Computed values

Formula & System & Method & Remark & Result \\
\hline
amorphous HfO2 film surface with an areal OH density of 6.7/nm² & reaction C2H5S* + H2O → EtSH + OH* at a full inhibitor layer of ethanethiol (bound by EtSH + OH* → C2H5S* + H2O; 3.3 per nm²), A = 1.19 nm², P = 10 Pa & transition-state theory on HSE06-D3(BJ)//r2SCAN+rVV10 & r2SCAN+rVV10 missed its lab check on layers' densities and losses; one patch of a glass that a learned potential made; the reference surface relaxed to a lower form; the saddle may be that of another motion & Arrhenius activation energy of the reaction from the adsorbed state (250 °C) 0.60 eV; log10 of the rate constant of the reaction from the adsorbed state in s⁻¹ (250 °C) 5.7; log10 of the reverse rate constant in s⁻¹ (250 °C) 6.7; log10 of the reaction probability per collision (250 °C) -5.6 \\
amorphous SiO2 with 4.1 OH per nm² & trihydrido(trimethylamine)aluminium adsorbed, 1.45 nm² cell & rev-vdW-DF2//r2SCAN+rVV10 & not checked against measurements; one patch of a glass that a learned potential made; the slab has a lower form & molecular adsorption energy (negative if bound) -1.14 eV \\
clean (100) surface of TiN & reaction Ru(tmm)(CO)3 → Ru(tmm)(CO)2* + CO* (Ru(tmm)(CO)3 = tricarbonyl(trimethylenemethane)ruthenium) at a full inhibitor layer of octylphosphonic acid (bound by OctPO3H2 → PC8H18O3* + ½ H2; 5.0 per nm²), less one molecule per cell,, A = 1.78 nm², P = 10 Pa & transition-state theory on optB88-vdW//r2SCAN+rVV10 & not checked against measurements; from a constrained structure, not a true saddle; its electronic state is in doubt; the final products' energy is unknown; with estimated vibrations & log10 of the net rate per site in s⁻¹, ignoring competing reactions (150 °C) -36.6; log10 of the net rate per site in s⁻¹, ignoring competing reactions (250 °C) -30.0; log10 of the net rate per site in s⁻¹, ignoring competing reactions (350 °C) -25.6 \\
pristine Ru(0001) & bis(ethylcyclopentadienyl)ruthenium adsorbed on a full inhibitor layer of phenylphosphonic acid (bound by PhPO3H2 → PC6H6O3* + ½ H2; 1.9 per nm²), A = 1.57 nm², P = 10 Pa & transition-state theory on r2SCAN+rVV10 & not checked against measurements; with estimated vibrations & log10 of the equilibrium fractional coverage by the intact molecule, ignoring reactions (250 °C) -3.2 \\
O-precovered Mo(110) (θ = 0.5 ML, threefold hollows, 2×1 structure) & reaction HfCl4 → HfCl3* + Cl* at a full inhibitor layer of (dimethylamino)trimethylsilane (bound by SiMe3(NMe2) → SiC3H9* + C2H6N*; 1.1 per nm²), less one molecule per cell,, lateral cell area: 1.82 nm² & r2SCAN+rVV10 & not checked against measurements; from a constrained structure, not a true saddle & transition-state energy (relative to the separated reactants) -2.80 eV \\
pristine W(110) & reaction Hf(NMe2)4 → C8H23HfN4* + H* (by C-H scission; Hf(NMe2)4 = tetrakis(dimethylamido)hafnium) at a full inhibitor layer of CF3C2H4SH (bound by CF3C2H4SH → C3H4SF3* + ½ H2; 6.1 per nm²), A = 1.48 nm², P = 10 Pa & transition-state theory on r2SCAN+rVV10 & not checked against measurements; from a constrained structure, not a true saddle; with estimated vibrations & Arrhenius activation energy of the reaction from the adsorbed state (250 °C) 7.63 eV; log10 of the prefactor of the reaction from the adsorbed state in s⁻¹ (250 °C) 8.5; log10 of the rate constant of the reaction from the adsorbed state in s⁻¹ (250 °C) -65.0; log10 of the reaction probability per collision (250 °C) -79.3 \\
pristine Cu(111) & HfCl4 adsorbed on a full inhibitor layer of 1,2-ethanedithiol (bound by ethanedithiol → C2H5S2* + ½ H2; 6.1 per nm²), less one molecule per cell,, A = 1.48 nm², P = 10 Pa & transition-state theory on rev-vdW-DF2//r2SCAN+rVV10 & not checked against measurements; the reference layer relaxed to a lower form; with estimated vibrations & log10 of the equilibrium fractional coverage by the intact molecule, ignoring reactions (250 °C) -2.7 \\
amorphous Si3N4 with 4.3×10¹⁴ cm⁻² NH2 and 4.3×10¹⁴ cm⁻² NH & reaction N-H* + Rh(acac)3 → N-Rh(acac)2* + Hacac (Rh(acac)3 = tris(acetylacetonato)rhodium), A = 2.33 nm², P = 10 Pa & transition-state theory on r2SCAN+rVV10 & this method missed its lab check on sticking probabilities; a lower path may exist; its edge-sharing tetrahedra may be unusually reactive; one patch of a glass that a learned potential made; the slab has a lower form & log10 of the net rate per site in s⁻¹, ignoring competing reactions (150 °C) -11.2; log10 of the net rate per site in s⁻¹, ignoring competing reactions (250 °C) -9.3; log10 of the net rate per site in s⁻¹, ignoring competing reactions (350 °C) -8.2; log10 of the net rate per site in s⁻¹, ignoring competing reactions (450 °C) -7.5 \\
bare cubic-phase TaN(100) with a distortion & reaction Hf(NMe2)4 → C8H23HfN4* + H* (by C-H scission, with the H going to the surface's N; Hf(NMe2)4 = tetrakis(dimethylamido)hafnium), lateral cell area: 1.54 nm² & optB88-vdW//r2SCAN+rVV10 & r2SCAN+rVV10 missed its lab check on barriers; a structure isn't fully relaxed; includes a rearrangement of the surface; its electronic state is in doubt; the ideal slab's distortion is peculiar to this cell & activation barrier (from the adsorbed state) 1.37 eV \\
amorphous Al2O3 film surface with an areal OH density of 7.2/nm² & (cyclopentadienyl)indium adsorbed on a full inhibitor layer of (dimethylamino)trimethylsilane (bound by SiMe3(NMe2) + H* → SiC3H9* + C2H7N; 2.7 per nm²), less one molecule per cell,, lateral cell area: 1.11 nm² & optB88-vdW//r2SCAN+rVV10 & not checked against measurements; one patch of a glass that a learned potential made; the slab has a lower form & molecular adsorption energy (negative if bound) -1.04 eV \\